DFT results

Formula & Symmetry & Functional & Remark & Heat of formation [eV atom⁻¹] \\
\hline
orthorhombic Y$_{3}$Mn$_{2}$Ge$_{7}$ & Cmmm, no. 65 & r2SCAN+rVV10 & doubtful: it includes the strain energy of another functional's geometry & -0.5 \\
cubic YScPd$_{2}$ & Fm-3m, no. 225 & SevenNet-l3i5 (machine-learned potential) & - & -0.9 \\